DFT results

| crystal | space group | functional | formation energy [eV/atom] |
|---|---|---|---|
| TiCu₄Te₃S | Cm, #8 | PET-OMAD-S (machine-learned potential) | -0.33 |
| SnTaZr | P4/nmm, #129 | PET-MAD-S 1.6 (machine-learned potential) | -0.40 |
| SrCa2NAs | P4/mmm | DFT (LDA) | -1.18 |
| Mo₂CSi | Imm2, #44 | PET-MAD-S 1.6 (machine-learned potential) | 0.05 |